Simulation summary

Task: estimate the r²SCAN result for Vac_Zr–Vac_O in hafnium zirconate (Pc, monoclinic) (at an O site coordinated by 1 Hf and 2 Zr (mean distance 2.11 Å), magnetic moment 1 μB in charge state +1 and 0 μB in charge state 0, metastable configuration in charge state +1) (remark: such values missed their lab check).
Answer: accepting-mode phonon energy ħΩ for charge state +1, along the +1/0 configuration coordinate 26 meV, lattice relaxation energy in charge state 0, starting from the relaxed structure of charge state +1 1.20 eV, HR factor, q = 0, starting at the q = +1 geometry 32, accepting-mode phonon energy ħΩ for charge state 0, along the +1/0 configuration coordinate 32 meV and full width at half maximum of the emission band at 0 K for electron capture at charge +1 0.56 eV

Task: estimate the HISS result for Li on Zn's site next to Sn on In's site in InGaZnO4 (P2/m) (with its cations ordered, on the In site with 6 O neighbours at a mean 2.19 Å, net spin 1 μB at charge +1 and 0 μB at charge 0, in a metastable form at charge +1) (remark: the pair isn't bound at some charges; such values missed their lab check).
Answer: accepting-mode phonon energy ħΩ for charge state +1, along the +1/0 configuration coordinate 30 meV, lattice relaxation energy in charge state 0, starting from the relaxed structure of charge state +1 1.41 eV, HR factor, q = 0, starting at the q = +1 geometry 38, accepting-mode phonon energy ħΩ for charge state 0, along the +1/0 configuration coordinate 34 meV and full width at half maximum of the emission band at 0 K for electron capture at charge +1 0.56 eV

Task: estimate the r²SCAN result for Mg_Si–F_O in quartz (silicon(IV) oxide) (P3₂21, trigonal) (total magnetization (μB): 1 for q = +2, 0 for q = +1) (remark: it has rearranged away from the named sites; the spin is unsure; one charge would lose its carrier to a band; such values missed their lab check).
Answer: accepting-mode phonon energy ħΩ for charge state +2, along the +2/+1 configuration coordinate 33 meV, lattice relaxation energy in charge state +1, starting from the relaxed structure of charge state +2 1.47 eV, HR factor, q = +1, starting at the q = +2 geometry 30, accepting-mode phonon energy ħΩ for charge state +1, along the +2/+1 configuration coordinate 42 meV and full width at half maximum of the emission band at 0 K for electron capture at charge +2 0.71 eV

Q: What does r²SCAN give for Ca_Ga–Be_Ga in gallium mononitride (total magnetization (μB): 0 for q = 0, 1 for q = -1) (remark: one vibration describes it poorly; such values missed their lab check)?
A: The accepting-mode phonon energy ħΩ for charge state 0, along the 0/-1 configuration coordinate is 49 meV and the accepting-mode phonon energy ħΩ for charge state -1, along the 0/-1 configuration coordinate is 55 meV.

Q: What does r²SCAN give for Co_Ti in tetragonal strontium titanium trioxide (total magnetization (μB): 2 for q = +1, 1 for q = 0) (remark: the same atoms are lower as another defect; the spin is unsure; depends on the cell's size; may include a distortion of the host itself; such values missed their lab check)?
A: The accepting-mode phonon energy ħΩ for charge state +1, along the +1/0 configuration coordinate is 31 meV, the lattice relaxation energy in charge state 0, starting from the relaxed structure of charge state +1 is 0.80 eV, the HR factor, q = 0, starting at the q = +1 geometry is 19, the accepting-mode phonon energy ħΩ for charge state 0, along the +1/0 configuration coordinate is 31 meV and the full width at half maximum of the emission band at 0 K for electron capture at charge +1 is 0.49 eV.

Q: What does r²SCAN give for S on O's site in beta-Ga2O3 (C2/m) (on the O site with 3 Ga neighbours at a mean 1.91 Å, net spin 1 μB at charge +3 and 0 μB at charge +2) (remark: one charge is never the lowest (negative U); one charge would lose its carrier to a band; such values missed their lab check)?
A: The accepting-mode phonon energy ħΩ for charge state +3, along the +3/+2 configuration coordinate is 27 meV, the lattice relaxation energy in charge state +2, starting from the relaxed structure of charge state +3 is 1.06 eV, the HR factor, q = +2, starting at the q = +3 geometry is 29, the accepting-mode phonon energy ħΩ for charge state +2, along the +3/+2 configuration coordinate is 30 meV and the full width at half maximum of the emission band at 0 K for electron capture at charge +3 is 0.52 eV.